| crystal | system | theory | remark | result |
|---|---|---|---|---|
| rearranged form of fluorinated monoclinic HfO2(-111), with F, then modified (O replaced by 2 F: 1.5 per nm²) | recoil ejection of HfF5 from the surface, kick along the outward normal to the group HfF5 as a whole with ligands that it shared with its neighbours, which has 2 Hf-O, 1 Hf-F and 5 F-Hf bonds to the surface and whose Hf lies 3.77 Å below the highest atom, 1.31 nm² cell at 0 K, one trajectory after a recoil of 13.84 eV, the departing fragment being the kicked atoms with any ligands that hung on them, less any that have broken away | r2SCAN molecular dynamics | may be off, as the trajectory didn't conserve energy well | local magnetic moment of the ejected fragment (atomic spheres) at 16.65 fs 0.00 μ_B; local magnetic moment of the ejected fragment (atomic spheres) at 36.7 fs 0.00 μ_B; local magnetic moment of the ejected fragment (atomic spheres) at 59.79 fs 0.00 μ_B; local magnetic moment of the ejected fragment (atomic spheres) at 86.22 fs 0.00 μ_B; local magnetic moment of the ejected fragment (atomic spheres) at 116.65 fs 0.00 μ_B; local magnetic moment of the ejected fragment (atomic spheres) at 142.63 fs 0.00 μ_B |
| clean Al(100) + 18.9 Cl/nm² | recoil ejection of AlCl2 from the surface, kick along the outward normal to the group AlCl2 as a whole, which has 2 Al-Cl bonds to the surface and whose Al lies 1.30 Å below the highest atom, 1.27 nm² cell at 0 K, one trajectory after a recoil of 2.353 eV, the departing fragment being the kicked atoms with any ligands that hung on them, less any that have broken away | r2SCAN molecular dynamics | may be off, as the trajectory didn't conserve energy well | local magnetic moment of the ejected fragment (atomic spheres) at 845.45 fs 0.00 μ_B; local magnetic moment of the ejected fragment (atomic spheres) at 977.91 fs 0.00 μ_B |